DFT results

With r2SCAN, we obtain for Li3SbS4 (#121) (temperature: 300, doping: 19) a N_v*K* (p-type, 10¹⁹ cm⁻³, 300 K) of 8.4, a (S²σ)_max for hole doping (CRTA, τ = 10 fs, T = 300 K) of 43.0 μW/(cm K²), a doping-optimized p-type power factor along the most favorable axis at room temperature for a 10 fs scattering time of 49.3 μW/(cm K²) and a thermoelectric power factor (PF) anisotropy ratio, best/worst axis, with hole doping optimised for the best axis (T = 300 K) of 1.2.